With B2GP-PLYP-D3(BJ)//ωB97X-D3(BJ), we obtain for the gas-phase dissociative ionization e⁻ + FeCl(CO) → Fe(CO)⁺ + Cl + 2 e⁻ (remark: not checked against measurements; spin-contaminated) a 0 K thermochemical limit for the reaction of 11.00 eV. With ωB97M-V//PBE0-D3(BJ), we obtain for the gas-phase reaction SiCl3N(CH3)2 → CH3NCH2 + SiHCl3 (remark: not checked against measurements) a heat of reaction, ΔH, at 298 K of 169.4 kJ mol⁻¹. With r2SCAN, we obtain for an O atom (bonded to 1 In and 2 Zn; 3.60 Å from the defect) at interstitial H (charge -1; as a hydroxyl; nearest metals In at 2.7 Å, In at 2.8 Å, In at 2.9 Å, Ga at 2.9 Å and Zn at 3.1 Å) in In-Ga-Zn oxide (amorphous, 3:1:1 metal atomic ratio) (remark: such values missed their lab check; a learned potential made the glass; it may ionize in a larger cell; metals trap two of the electrons, and in HSE06 such forms are almost never as stable as charge +1; includes a lasting rearrangement of the glass) a C_Q (e²qQ/h) of ¹⁷O of 5.13 MHz and an electric-field-gradient (EFG) asymmetry η of 0.57. Calculations on the band of the skeletal bend at Si bonded to C and three O (the higher in wavenumber of 2 such; one mode per cell) at the reacting site after the step O-H* + SiPh(OMe)3 → O-SiPh(OMe)2* + MeOH on amorphous SiO₂ surface carrying 4.1 × 10¹⁴ OH/cm² (lateral cell size 1.5 nm²) with PBEsol (remark: such values missed their lab check in r2SCAN+rVV10; one small patch, and a learned potential made the glass; the product may have lower forms; less sure, as it couples to atoms that were held) yield a vibrational frequency in the harmonic approximation of 744 cm-1.